Simulation summary

| crystal | system | theory | remark | result |
|---|---|---|---|---|
| clean monoclinic HfO₂(001) | ordered monolayer of the amine C8H19N (R-NH2 → RNH2*, R = octyl) | BEEF-vdW on rev-vdW-DF2 geometries | this kind of calculation missed its lab check; at one density or more, includes a rearrangement of the surface | grafting density σ with the lower energy per molecule (tested at 2.53 and 3.79) 2.53 molecules/nm² |
| adsorbate-free Ru(0001) surface | ordered monolayer of the amine C6H7N (R-NH2 → RNH2*, R = phenyl) | optB88-vdW on rev-vdW-DF2 geometries | this kind of calculation missed its lab check; at one density or more, not every molecule is bonded to the surface | surface coverage that minimizes the energy per molecule (out of 3.17, 3.97 and 4.54) 3.17 molecules/nm² |
| adsorbate-free Cu(111) surface | ordered monolayer of the amine C6H7N (R-NH2 → RNH2*, R = phenyl) | r²SCAN+rVV10 on rev-vdW-DF2 geometries | this kind of calculation missed its lab check; at one density or more, not every molecule is bonded to the surface | surface coverage that minimizes the energy per molecule (out of 3.64, 4.55 and 5.21) 3.64 molecules/nm² |
| hydroxylated α-Al2O3(0001), with 15.3 bridging OH per nm² | ordered monolayer of the silanetriol C12H12O3Si (O-H* + R-Si(OH)3 → O-Si(OH)2R* + H2O, R = biphenyl-4-yl) | rev-vdW-DF2 | this kind of calculation missed its lab check; the silanes aren't cross-linked | grafting density σ with the lower energy per molecule (tested at 3.41 and 5.11) 3.41 molecules/nm² |
| bare Mo(110) | ordered monolayer of the alkyne C20H38 (R-C≡CH → RCC* + ½ H2, R = octadecyl) | optB88-vdW on rev-vdW-DF2 geometries | this kind of calculation missed its lab check | surface coverage that minimizes the energy per molecule (out of 3.58, 4.09 and 4.77) 3.58 molecules/nm² |
| clean monoclinic WO₃(001) | ordered monolayer of the thiol C10H5F17S (R-SH → RS* + H*, R = 1H,1H,2H,2H-perfluorodecyl, H* on a surface anion) | rev-vdW-DF2 | this kind of calculation missed its lab check; at one density or more, protons moved, so the layer isn't quite the equation's product | grafting density σ with the lower energy per molecule (tested at 1.84 and 3.69) 1.84 molecules/nm² |